DFT results

DFT (r2SCAN) gives the (100) surface of Bi4W2O11Te in P2/c (remark: may be polar) a surface energy γ of 1.2 J m⁻².
DFT (r2SCAN) predicts that the (100) surface of Mg2Ga4Al in I4/mmm has a surface energy γ of 0.9 J m⁻².
r2SCAN+U gives TlMnO2 in P-1 a density of 6.70 g/cc and an energy relative to competing phases of 22 meV/atom.
r2SCAN+rVV10 predicts that KPSr(101) in P4/nmm has a surface energy γ of 0.4 J m⁻².
DFT (r2SCAN) predicts that ordered Mg₀.₈Cd₀.₂S in R-3m has a fully quasi-harmonic mean linear thermal expansivity at T = 300 K computed with r2SCAN of 18.0 ×10⁻⁶ K⁻¹, a percentage of the positive CTE contribution offset by negative-Grüneisen modes at 300 K (r2SCAN) of 0.00 % and a thermal expansion mismatch (r2SCAN mean αL at 300 K vs. 17 × 10⁻⁶/K) of 0.5 ×10⁻⁶ K⁻¹.
r2SCAN+rVV10 gives AgAl₂Ga(10-17) in R-3m a surface energy γ of 0.9 J m⁻².
Boltzmann equation in r2SCAN, with W's mass set to 27 gives Mg₂O₈W₃ in P6₃mc (temperature: 300, mass of: W, mass: 27.0) a share of κ_lat due to interband phonon tunnelling at 300 K (r2SCAN, Boltzmann equation, mass substitution on one element) of 1.53 %, a r2SCAN BTE 4ph share of heat-carrying phonon scattering at T = 300 K with mass substitution on one element of 2.0 %, a phonon mean free path at 50% cumulative lattice thermal conductivity at 300 K (BTE, r2SCAN, one element's mass changed) of 71.5 nm, a r2SCAN phonon thermal conductivity in the a direction at 300 K from Boltzmann transport theory with one element's mass artificially altered of 30.33 W/m-K, a κL along b at 300 K (r2SCAN, phonon BTE, modified mass for one element) of 30.33 W/m-K and a κL along c at 300 K (r2SCAN BTE, mass of one atomic species changed) of 15.41 W/m-K.
hybrid DFT (HSE06) gives K3Ba4AgHf4Ta4O24 in P-43m a calculated band gap of 4.3 eV.
DFT-PBEsol gives CNb₂Rh in R-3m a modulus of rigidity (G) of 92 GPa and an elastic modulus (E) of 245 GPa.
DFT (r2SCAN) predicts that Co3Be4B2 in P-62m has a modulus of rigidity (G) of 140 GPa and an elastic modulus (E) of 349 GPa.
hybrid DFT (HSE06) gives BaMgPt2O6 in P63/mcm a calculated band gap of 4.0 eV.
DFT (r2SCAN) gives ordered MgSe₀.₅S₀.₅ in R-3m a V/N of 19 A^3/atom.
DFT (r2SCAN) gives ordered Mg₀.₂Zn₀.₈Se(10-10) in P3m1 a surface energy γ of 0.4 J m⁻².
DFT (r2SCAN) predicts that Ga₅LuNd₂O₁₂ in I-42d (remark: 4f levels left out) has a calculated band gap of 3.9 eV.
DFT (r2SCAN) predicts that CaLa2Cu2ZnSb4 in I-42d has a calculated smallest valence-to-conduction band separation at the same k-point of 0.21 eV.
r2SCAN with the gap of HSE06, with independent particles gives LaO₃ in Cmcm an extinction coefficient k of the film at 365 nm of 0.19 and a real part of the film's complex refractive index at 365 nm of 1.61.
a thermal average over PBEsol's bands (fitted to HSE06's, with spin-orbit coupling) gives Be₃CdTe₄ in P-4m2 (carriers: holes) a conductivity effective mass of holes from the HSE06 band structure of 0.419 m_0.
Boltzmann equation in PET-OMat, on a structure that the potential relaxed and DFT didn't predicts that GdO₃Y in R-3 (temperature: 300) has an orientationally averaged κph at T = 300 K from the BTE with MLIP force constants of 7.75 W/m-K, a BTE-calculated κ_latt in the direction of easiest heat flow at 300 K (ML interatomic potential) of 7.97 W/m-K, a lattice contribution to the thermal conductivity at 300 K, minimized over direction (Boltzmann equation, ML interatomic potential) of 7.30 W/m-K, a ratio of κL along the most conductive direction to that along the least conductive at 300 K (Boltzmann transport, ML interatomic potential) of 1.09, an average lattice thermal conductivity without isotope scattering at 300 K from the Boltzmann transport equation with a machine-learned interatomic potential of 7.79 W/m-K and an average phonon linewidth as a percentage of frequency at 300 K from a BTE calculation with a machine learning potential (MLP) of 2.17 %.
hybrid DFT (HSE06) gives Ba2Pt3O8 in R-3m a formation enthalpy of -1.3 eV atom⁻¹.
r2SCAN+U with the gap of HSE06, with independent particles gives Li₄O₅W in P-1 an extinction coefficient k of the film at 193 nm of 1.34 and a real part of the film's complex refractive index at 193 nm of 2.43.
DFT (r2SCAN) gives Hf3Sn in P63/mmc a V/N of 21 A^3/atom.
Boltzmann equation in the hybrid HSE06 gives KZnGa3P4 in P3m1 (temperature: 300) a HSE06 lattice thermal conductivity κ_lat at 300 K, averaged over x, y and z of 10.6 W/m-K, a lattice thermal conductivity along the least conductive direction at 300 K (BTE, HSE06) of 2.47 W/m-K, a κph anisotropy ratio (max/min, 300 K, HSE06-BTE) of 5.94, a mean ratio of phonon linewidth to phonon frequency at 300 K from the Boltzmann equation with HSE06 force constants of 0.80 % and a relative coherence contribution to the lattice thermal conductivity at 300 K (BTE, HSE06) of 0.89 %.
DFT (r2SCAN) gives S₂Si(112) in I-4 a surface energy γ of 0.2 J m⁻².
r2SCAN+U, with HSE06's ε∞ predicts that Cu₂Ge₃O₈ in C2/m has a static dielectric constant of 10.